Calculated properties

## cubic V4BeSe8 (space group F-43m, No. 216), transition: Curie
HSE06 fit to orders results
Curie temperature TC in the mean-field approximation (energy-mapping method, HSE06): 886 K
θCW (HSE06, fit to magnetic configurations): 886 K
spin-wave bandwidth (HSE06, total-energy mapping): 420 meV
magnon stiffness by total-energy mapping with HSE06: 219 meV Å²